Within r2SCAN, Al2 Cd1 Pd1 (Fm3̄m) is found to have an electronic DOS in a window of about ±0.2 eV centered on the Fermi energy of 0.457 states/eV per atom and a ⟨v_F⟩ of 7.185 10⁵ m/s.